Simulation summary

1. stannite Cu2ZnSiTe4 (I-42m), Mo substituting for Si, 1 in 5: DFT-r2SCAN computed largest E_g near the Fermi energy 0.671 eV, computed highest occupied to lowest unoccupied eigenvalue gap 0.671 eV; vs experiment: undoped Cu2ZnSiTe4 (tetragonal, I-42m): band gap 1.47 eV
2. orthorhombic gallium sesquiselenide: DD-PBE0 computed largest E_g near the Fermi energy 1.548 eV, computed highest occupied to lowest unoccupied eigenvalue gap 1.548 eV; vs experiment: Ga2Se3 (phase not stated): band gap 2.0 eV